Computed values

Ni2Sc2O7 (space group Fd-3m) by r2SCAN+U => average net Bader charge per Ni atom 1.58 e, average net Bader charge per Sc atom 2.13 e, average net Bader charge per O atom -1.06 e
Pd₂Au₅Al (space group Pbam, No. 55) by r²SCAN => average net Bader charge per Pd atom -0.34 e, average net Bader charge per Au atom -0.23 e, average net Bader charge per Al atom 1.85 e
FrAuBr2Cl (space group I4/mmm) by r2SCAN+rVV10 => average net Bader charge per Fr atom 0.88 e, average net Bader charge per Au atom 0.46 e, average net Bader charge per Br atom -0.39 e, average net Bader charge per Cl atom -0.55 e
Sc₂NiCu (space group Fm-3m, No. 225) by r²SCAN => average net Bader charge per Sc atom 1.49 e, average net Bader charge per Ni atom -1.62 e, average net Bader charge per Cu atom -1.36 e
Ba₂Zn₃Al (space group Fmmm, No. 69) by r²SCAN => average net Bader charge per Ba atom 1.18 e, average net Bader charge per Zn atom -0.76 e, average net Bader charge per Al atom -0.07 e
CuGa3As2Te2 (space group P-4m2) by r2SCAN+rVV10 => average net Bader charge per Cu atom 0.19 e, average net Bader charge per Ga atom 0.73 e, average net Bader charge per As atom -0.74 e, average net Bader charge per Te atom -0.45 e
Cs₂CaPd₃F₁₂ (space group R-3m, No. 166) by r²SCAN => average net Bader charge per Cs atom 0.95 e, average net Bader charge per Ca atom 1.69 e, average net Bader charge per Pd atom 1.52 e, average net Bader charge per F atom -0.68 e
BaAuBi₂ (space group Cmcm, No. 63) by r2SCAN+rVV10 => average net Bader charge per Ba atom 1.31 e, average net Bader charge per Au atom -0.79 e, average net Bader charge per Bi atom -0.26 e
Rb3AgMg2Cl8 (space group P-3m1) by r2SCAN+rVV10 => average net Bader charge per Rb atom 0.89 e, average net Bader charge per Ag atom 0.64 e, average net Bader charge per Mg atom 1.71 e, average net Bader charge per Cl atom -0.84 e
Cu₂ZrTeSe₂ (space group C2/m, No. 12) by r²SCAN => average net Bader charge per Cu atom 0.26 e, average net Bader charge per Zr atom 1.86 e, average net Bader charge per Te atom -0.75 e, average net Bader charge per Se atom -0.81 e
Ca₂MgNpO₆ (space group P2₁/c, No. 14) by r2SCAN+U => average net Bader charge per Ca atom 1.60 e, average net Bader charge per Mg atom 1.76 e, average net Bader charge per Np atom 2.76 e, average net Bader charge per O atom -1.29 e
V6MnGa (space group Pm-3) by r²SCAN => average net Bader charge per V atom 0.37 e, average net Bader charge per Mn atom -1.04 e, average net Bader charge per Ga atom -1.19 e
GaSiTe (space group R-3m) by r2SCAN+rVV10 => average net Bader charge per Ga atom 0.51 e, average net Bader charge per Si atom -0.01 e, average net Bader charge per Te atom -0.49 e
La₃Pd₂Au (space group R-3c, No. 167) by r²SCAN => average net Bader charge per La atom 1.44 e, average net Bader charge per Pd atom -1.48 e, average net Bader charge per Au atom -1.35 e
CdMnAl₄Se₈ (space group P-4, No. 81) by r2SCAN+rVV10 => average net Bader charge per Cd atom 0.80 e, average net Bader charge per Mn atom 1.14 e, average net Bader charge per Al atom 2.22 e, average net Bader charge per Se atom -1.36 e
α-lithium uranyl phosphate (space group P-1, No. 2) by r²SCAN => average net Bader charge per Li atom 0.92 e, average net Bader charge per U atom 3.11 e, average net Bader charge per P atom 3.88 e, average net Bader charge per O atom -1.32 e
Zr₃RhPt₂Al₃ (space group P-62m, No. 189) by r²SCAN => average net Bader charge per Zr atom 1.71 e, average net Bader charge per Rh atom -3.50 e, average net Bader charge per Pt atom -3.01 e, average net Bader charge per Al atom 1.46 e
Rb₂AuSbBr₆ (space group P1, No. 1) by r2SCAN+rVV10 => average net Bader charge per Rb atom 0.87 e, average net Bader charge per Au atom 0.16 e, average net Bader charge per Sb atom 1.40 e, average net Bader charge per Br atom -0.55 e
Ca₃NbAs₃O (space group Pnma, No. 62) by r²SCAN => average net Bader charge per Ca atom 1.49 e, average net Bader charge per Nb atom 1.63 e, average net Bader charge per As atom -1.59 e, average net Bader charge per O atom -1.33 e
Pr4O4(AsO4)Br (space group P42/m) by r²SCAN => average net Bader charge per Pr atom 2.21 e, average net Bader charge per As atom 2.81 e, average net Bader charge per O atom -1.36 e, average net Bader charge per Br atom -0.80 e
C₁₂H₆N₄ (space group P-1, No. 2) by r2SCAN+rVV10 => average net Bader charge per C atom 0.37 e, average net Bader charge per H atom 0.12 e, average net Bader charge per N atom -1.28 e
copper germanium telluride (space group Fdd2, No. 43) by r2SCAN+rVV10 => average net Bader charge per Cu atom 0.19 e, average net Bader charge per Ge atom 0.40 e, average net Bader charge per Te atom -0.26 e
SrCu₂GeS₄ (space group C2, No. 5) by r²SCAN => average net Bader charge per Sr atom 1.58 e, average net Bader charge per Cu atom 0.47 e, average net Bader charge per Ge atom 1.39 e, average net Bader charge per S atom -0.98 e
IrIn₄S₂ (space group C2/m, No. 12) by r2SCAN+rVV10 => average net Bader charge per Ir atom -1.18 e, average net Bader charge per In atom 0.81 e, average net Bader charge per S atom -1.03 e